Simulation summary

r2SCAN meta-GGA gives amorphous N28Ti28Mg23Cu21 (remark: a learned potential made the glass; the alloy has partly unmixed; some cells are partly ordered; this method failed its lab check) a total thermal conductivity at room temperature of 3.54 W/mK, a thermal conductivity due to electrons at room temperature of 2.94 W/mK and a phonon thermal conductivity at room temperature of 0.60 W/mK.